With LDA (VWN), we obtain for cubic ordered Al0.75Ga0.25P (space group P-43m) (remark: doubtful: it includes the strain energy of another functional's geometry) an enthalpy of mixing ΔH_mix from the F-43m end members GaP and AlP of 3.242 meV/atom. With r2SCAN, we obtain for tetragonal ordered Al0.5Ga0.5P (space group P-4m2) an enthalpy of mixing ΔH_mix from the F-43m end members GaP and AlP of 3.513 meV/atom. With SCAN, we obtain for cubic ordered Al0.25Ga0.75P (space group P-43m) an enthalpy of mixing ΔH_mix from the F-43m end members GaP and AlP of 2.025 meV/atom.